According to HSE06, a V_Zn-Sn_Ga pair in IGZO (P2/m, monoclinic) (Ga and Zn ordered in rows, charge 0, spin 1/2, about C1 symmetry, nucleus: Sn with 5 O at 1.95 to 2.05 Å, part of the defect, 4.84 Å from the atom with the most spin) (remark: this charge is never the stable one; the isotropic part lacks core polarization) has an A(¹¹⁹Sn) principal value (smallest in magnitude) of 4.51 MHz, a ¹¹⁹Sn HFC tensor principal value (second largest in magnitude) of 5.33 MHz and a largest-magnitude principal value of the ¹¹⁹Sn hyperfine tensor of 5.42 MHz.
At the HSE06 level, Si_Sn in rutile tin dioxide (charge +1, spin 1/2, about C2v symmetry, nucleus: Sn with 6 O at 2.05 to 2.14 Å, 4.13 Å from the atom with the most spin, mean of 4 alike) (remark: the isotropic part lacks core polarization) shows an A(¹¹⁹Sn) principal value (smallest in magnitude) of 6.64 MHz, a ¹¹⁹Sn HFC tensor principal value (second largest in magnitude) of 7.57 MHz and a largest-magnitude principal value of the ¹¹⁹Sn hyperfine tensor of 8.10 MHz.